- CaAuZn2Ga [Imm2, #44]: r²SCAN elastic constant (C11) 87.9 GPa, elastic constant (C12) 54.2 GPa, elastic constant (C13) 69.9 GPa, elastic constant (C22) 90.0 GPa, elastic constant (C23) 66.5 GPa, elastic constant (C33) 105 GPa
- YAl2Ge2 [P-3m1]: r²SCAN elastic constant (C11) 123 GPa, elastic constant (C12) 55.2 GPa, elastic constant (C13) 55.3 GPa, elastic constant (C33) 135 GPa, elastic constant (C44) 57.5 GPa, elastic constant (C14) 16.9 GPa
- Fr6SnCl8 [R-3, #148]: r2SCAN+rVV10 elastic constant (C15) -0.6 GPa
- cervantite (antimony tetroxide): r²SCAN elastic constant (C44) 56.6 GPa, elastic constant (C55) 62.9 GPa, elastic constant (C66) 105 GPa